Within rev-vdW-DF2, MgCdSn4O6 (space group Pm) (+2% biaxial strain in the (001) plane) is found to have a strain energy per atom of 1.560 meV/atom and an avg. in-plane stress (+ = tension) of 0.860 GPa.